First-principles data

Crystal	Space group	Functional	ΔE(VB1–VB2) [eV]
Al₅As₃S₃	Pmm2, no. 25	r2SCAN	0.23
C₆H₈O₅	P2/c, no. 13	r2SCAN+rVV10	0.00
Nb₂Pd₃Se₈	Pbam, no. 55	r2SCAN	0.00
C30H24O4P2	P-1	r2SCAN+rVV10	0.13